compound, space group, case, theory, remark, result
GaKS₂, I4̄2d, "gap: HSE06, wavelength: 1064, thickness: 500", "an independent-particle absorption spectrum (PBE, shifted to HSE06's gap)", -, Abbe number 16.3
O₄SnTi, P2/c, "gap: HSE06, wavelength: 589, thickness: 500", "an independent-particle absorption spectrum (r2SCAN, shifted to HSE06's gap)", -, Abbe number 24.9
gamma-F₂Sn, -, -, "an independent-particle absorption spectrum (r2SCAN+rVV10, shifted to HSE06's gap)", on HSE06's gap, Abbe number 20.7; absorption coefficient at 240 nm 19.95 per μm
BO₄Pa, I4₁/amd, -, r2SCAN with independent particles and HSE06's gap, -, Abbe number 23.1